Simulation summary

Task: estimate the ωB97X-D3(BJ) result for gaseous InMe(nBu)⁻ (singlet, anion of: butyl(methyl)indium).
Answer: vibrational zero-point energy 4.194 eV

Task: estimate the ωB97X-D3(BJ) result for gaseous Mo(NtBu)(NMe2)⁺ (triplet, cation of: (tert-butylimido)(dimethylamido)molybdenum) (remark: a ground state's spin is unsure).
Answer: vibrational zero-point energy 5.713 eV

Task: estimate the ωB97X-D3(BJ) result for gaseous SiOF⁺ (singlet, cation of: fluorooxosilicon).
Answer: vibrational zero-point energy 0.176 eV

Q: What does ωB97X-D3(BJ) give for gaseous SiFClBrI⁻ (doublet, anion of: bromochlorofluoroiodosilane)?
A: The vibrational zero-point energy is 0.159 eV, the lowest harmonic frequency is 63 cm^-1 and the ω_max (harmonic) is 822 cm^-1.

Task: estimate the ωB97X-D3(BJ) result for gaseous SeOF2⁻ (doublet, anion of: difluorooxoselenium).
Answer: vibrational zero-point energy 0.154 eV

Q: What does ωB97X-D3(BJ) give for gaseous SbClBr (name: bromochloroantimony)?
A: The vibrational zero-point energy is 0.048 eV.

Task: estimate the ωB97X-D3(BJ) result for gaseous SnMe(OH)2⁻ (singlet, anion of: dihydroxo(methyl)tin).
Answer: vibrational zero-point energy 1.641 eV

Task: estimate the ωB97X-D3(BJ) result for gaseous ReH⁻ (sextet, anion of: rhenium monohydride).
Answer: vibrational zero-point energy 0.092 eV and harmonic frequency ω_e 1479 cm^-1

Q: What does ωB97X-D3(BJ) give for gaseous TiCp(OMe)2 (name: (cyclopentadienyl)dimethoxotitanium)?
A: The vibrational zero-point energy is 4.593 eV.

Q: What does ωB97X-D3(BJ) give for gaseous MoO2Cl(NH2)⁺ (doublet, cation of: amidochlorodioxomolybdenum)?
A: The vibrational zero-point energy is 0.876 eV, the lowest harmonic frequency is 19 cm^-1 and the ω_max (harmonic) is 3525 cm^-1.

Task: estimate the ωB97X-D3(BJ) result for gaseous Zn(NiPr2)⁻ (singlet, anion of: (diisopropylamido)zinc).
Answer: vibrational zero-point energy 5.230 eV

Task: estimate the ωB97X-D3(BJ) result for gaseous CF3CH=CHCF3⁺ (doublet, cation of: (E)-1,1,1,4,4,4-hexafluoro-2-butene).
Answer: vibrational zero-point energy 1.661 eV

Q: What does ωB97X-D3(BJ) give for gaseous NbCl3⁺ (doublet, cation of: niobium trichloride)?
A: The vibrational zero-point energy is 0.110 eV.

Task: estimate the ωB97X-D3(BJ) result for gaseous GeCl2(thf)⁻ (doublet, in loosely held pieces, anion of: dichloro(tetrahydrofuran)germanium).
Answer: vibrational zero-point energy 3.281 eV

Q: What does ωB97X-D3(BJ) give for gaseous Fe(CO)3(CNMe)⁻ (doublet, anion of: tricarbonyl(methyl isocyanide)iron)?
A: The vibrational zero-point energy is 1.951 eV.

Task: estimate the ωB97X-D3(BJ) result for gaseous ReO(OH)⁻ (doublet, anion of: hydroxooxorhenium).
Answer: vibrational zero-point energy 0.396 eV

Task: estimate the ωB97X-D3(BJ) result for gaseous Mo(NH2)2 (name: diamidomolybdenum).
Answer: vibrational zero-point energy 1.355 eV, lowest harmonic frequency 119 cm^-1 and ω_max (harmonic) 3627 cm^-1

Task: estimate the ωB97X-D3(BJ) result for gaseous TaF2Cl2⁺ (singlet, cation of: dichlorodifluorotantalum).
Answer: vibrational zero-point energy 0.207 eV, lowest harmonic frequency 127 cm^-1 and ω_max (harmonic) 782 cm^-1

Task: estimate the ωB97X-D3(BJ) result for gaseous Ti(OMe)4⁻ (doublet, anion of: tetramethoxotitanium).
Answer: vibrational zero-point energy 4.444 eV

Q: What does ωB97X-D3(BJ) give for gaseous SnH2(NH2)⁺ (singlet, cation of: amidodihydridotin)?
A: The vibrational zero-point energy is 1.074 eV, the lowest harmonic frequency is 425 cm^-1 and the ω_max (harmonic) is 3692 cm^-1.

Task: estimate the ωB97X-D3(BJ) result for gaseous SiHCl2⁻ (singlet, anion of: dichlorosilyl radical).
Answer: vibrational zero-point energy 0.277 eV

Q: What does ωB97X-D3(BJ) give for gaseous TaCl2 (name: tantalum dichloride) (remark: a ground state's spin is unsure)?
A: The vibrational zero-point energy is 0.051 eV.

Task: estimate the ωB97X-D3(BJ) result for gaseous Se(NH2)2⁺ (doublet, cation of: diamidoselenium).
Answer: vibrational zero-point energy 1.414 eV, lowest harmonic frequency 63 cm^-1 and ω_max (harmonic) 3662 cm^-1

Task: estimate the ωB97X-D3(BJ) result for gaseous InF⁻ (doublet, anion of: indium monofluoride).
Answer: vibrational zero-point energy 0.026 eV and harmonic frequency ω_e 420 cm^-1